When gaseous GaH3(NHMe2) (name: (dimethylamine)trihydridogallium) is calculated with binary-encounter-Bethe (BEB) theory on G0W0 levels//ωB97X-D3(BJ) (remark: not checked against measurements), the total electron-impact ionization cross section at 100 eV is 12.6 Å², the total electron-impact ionization cross section at 200 eV is 10.1 Å², the total electron-impact ionization cross section at 500 eV is 6.18 Å² and the total electron-impact ionization cross section at 1000 eV is 3.85 Å².